Crystal & Symmetry & Theory & Remark & ΔE_f [eV atom⁻¹] \\
\hline
C₁₈H₁₄O₂S₂ & P-1, No. 2 & SevenNet-l3i5+D3(BJ) (machine-learned potential) & - & -0.08 \\
Cd₂Cu₂Ba₂Te₅ & C2/m, No. 12 & PBEsol+D3(BJ) & doubtful: it relaxed to a cell whose proportions differ from the given one's by over 8% & -0.70 \\